First-principles data

| Compound | Symmetry | System | Theory | Remark | Result |
|---|---|---|---|---|---|
| BiCaBa2O6 | R-3 | V_{Ba}^{×} center, periodic cell with 30 atoms | rev-vdW-DF2 | - | electronic density of states near the Fermi level (within about 0.4 eV) 0.976 states/eV per atom |
| Al4Au3IrLa2 | P-4m2 | Ir_{Al}^{×} center (site 1 of 3), periodic cell with 30 atoms | GGA-PBEsol | - | electronic density of states near the Fermi level (within about 0.4 eV) 0.641 states/eV per atom |
| Pd15PtGe8Si8 | I4mm | - | SG4 | - | electronic density of states near the Fermi level (within about 0.4 eV) 0.276 states/eV per atom |
| In4Ag5Au3 | P3m1 | Au_{Ag}^{×} center (next to 6 Ag and 6 In), periodic cell with 48 atoms | HSE | - | electronic density of states near the Fermi level (within about 0.4 eV) 0.248 states/eV per atom |
| Sc4As3S | Cmmm | - | HSE | - | electronic density of states near the Fermi level (within about 0.4 eV) 0.213 states/eV per atom |
| Mo2NbSSe5 | - | two-dimensional structure | GFN1-xTB (tight binding) | - | electronic density of states near the Fermi level (within about 0.4 eV) 0.620 states/eV per atom |
| β1-Cu3Al | Fm-3m | Sb substituting for Al, 1 in 8 | HSE03 | - | electronic density of states near the Fermi level (within about 0.4 eV) 0.235 states/eV per atom |
| Se | Pm-3m | I substituting for Se, 1 in 32 | HISS | - | electronic density of states near the Fermi level (within about 0.4 eV) 0.423 states/eV per atom |
| PdZr3Hf3Sb2 | P31m | V_{Zr}^{×} center, periodic cell with 27 atoms | GGA-PBEsol | - | electronic density of states near the Fermi level (within about 0.4 eV) 0.814 states/eV per atom |
| fluorite-type PtSn2 | Fm-3m | - | SCAN | - | electronic density of states near the Fermi level (within about 0.4 eV) 0.340 states/eV per atom |
| NbHf6C7 | R-3m | V_{Hf}^{×} center (site 3 of 3), periodic cell with 42 atoms | GGA-PBEsol | - | electronic density of states near the Fermi level (within about 0.4 eV) 0.326 states/eV per atom |
| In5AgY | P4/mmm | Cd_{In} center (12-fold site), substituted fraction x = 1/20 | vdW-DF-cx | - | electronic density of states near the Fermi level (within about 0.4 eV) 0.419 states/eV per atom |
| NpCo2Si2 | I4/mmm | As substituting for Si, 1 in 10 | vdW-DF2 | not the ground state | electronic density of states near the Fermi level (within about 0.4 eV) 1.232 states/eV per atom; spin polarization near the Fermi level 48.28 %; total spin moment m_s of the cell 19.25 μB; largest atomic spin magnetic moment 3.389 μB |
| B2 NiMn | Pm-3m | Rh substituting for Ni, 1 in 16 | GGA-PBEsol | - | electronic density of states near the Fermi level (within about 0.4 eV) 0.798 states/eV per atom; spin polarization near the Fermi level -33.56 %; total spin moment m_s of the cell 69.41 μB; largest atomic spin magnetic moment 3.466 μB |
| Rh2Pd7 | P-31m | neutral Rh-on-Pd antisite (next to 6 Pd and 6 Rh), 27-atom cell | rev-vdW-DF2 | - | electronic density of states near the Fermi level (within about 0.4 eV) 1.761 states/eV per atom |
| Zn4PdPt3Ca2 | C222 | - | N12 | - | electronic density of states near the Fermi level (within about 0.4 eV) 0.300 states/eV per atom |
| Ca2Ir2Al3 | C2/m | neutral Ca vacancy, 28-atom cell | GGA-PBEsol | - | electronic density of states near the Fermi level (within about 0.4 eV) 0.480 states/eV per atom |
| InZn6Cu6 | C2/m | - | HSE03 | - | electronic density of states near the Fermi level (within about 0.4 eV) 0.174 states/eV per atom |
| Ti3VC2N2 | P4/mmm | - | HSE | - | electronic density of states near the Fermi level (within about 0.4 eV) 0.334 states/eV per atom |
| RuLaSi2 | P21/m | - | GGA-PBEsol | - | electronic density of states near the Fermi level (within about 0.4 eV) 0.431 states/eV per atom |
| fluorite-type PtAl2 | Fm-3m | W substituting for Pt, 1 in 8 | SCAN | - | electronic density of states near the Fermi level (within about 0.4 eV) 0.468 states/eV per atom |
| Ni2Nb | P63/mmc | - | r²SCAN | - | electronic density of states near the Fermi level (within about 0.4 eV) 1.301 states/eV per atom |
| ZnAgBa4 | P4/mmm | Cd_{Zn} center, substituted fraction x = 1/4 | HSE | - | electronic density of states near the Fermi level (within about 0.4 eV) 0.920 states/eV per atom |
| AlB2-type Zn2Sc | - | V_{Zn}^{×} center, periodic cell with 36 atoms | r²SCAN | - | electronic density of states near the Fermi level (within about 0.4 eV) 0.650 states/eV per atom |